MnFe₆Co (P4/mmm), -1.5% uniaxial strain along [001]
functional: PBEsol
mean atomic volume: 10.8 Å³ per atom

Co₂PdSe₄ (P1), Cm order
functional: HSEsol
mean density of states in a window of roughly ±0.4 eV centred on EF: 0.278 states/eV per atom

SnGeSSe₃ (P2₁/m)
functional: HSE06+D3
mean atomic volume: 24.3 Å³ per atom

Cd₂SeTe (P-4m2)
functional: PBEsol
calculated direct gap Eg,dir: 0.402 eV

Ba₂CdF₆ (I4/mmm)
functional: HSE06
theoretical density: 5.405 g cm⁻³
mean nearest-neighbor separation: 2.373 Å
lattice parameter a: 4.411 Å
Cd-site bond length averaged over the 6 nearest neighbours: 2.195 Å

HfV₅Cr₂ (I4/mmm)
functional: SevenNet-l3i5 (machine-learned potential)
bulk modulus B0: 177 GPa

RuPt (Pmma)
functional: PET-OMat-S (machine-learned potential)
mean atomic volume: 14.7 Å³ per atom

InAl₄BP₆ (Cm)
functional: PBEsol
mean atomic volume: 19.6 Å³ per atom

BaEr2MnO5 (Immm)
functional: PET-OMat-S (machine-learned potential)
lowest Γ-point phonon frequency excluding acoustic modes (imaginary reported as negative): -51.24 cm-1

Hg3SnSe3Te (Amm2)
functional: MACE-MPA-0 (machine-learned potential)
mean atomic volume: 26.5 Å³ per atom

BeSiSb2 (Pmm2)
functional: PBEsol
mean atomic volume: 24.2 Å³ per atom

titanium(II) chloride (TiCl₂) (Fmm2)
functional: rVV10
remark: doubtful
average electron effective mass: 1.19 m₀

Ni₃Cd (I4/mmm), spins alternating (100) planes
functional: PBEsol
theoretical density: 9.685 g cm⁻³
mean nearest-neighbor separation: 2.591 Å

Ge₂Mg₂SeTe₃ (P3m1)
functional: MS-B86bl
remark: doubtful: it includes the strain energy of another functional's geometry
E_form: -0.33 eV per atom

Sr₅Ag (P4/mmm), +1% biaxial strain in the (100) plane
functional: PET-MAD-S 1.6 (machine-learned potential)
mean atomic volume: 47.2 Å³ per atom

Mn₂V₂Cr₃Ru (Pmmm)
functional: MACE-MPA-0 (machine-learned potential)
mean atomic volume: 12.6 Å³ per atom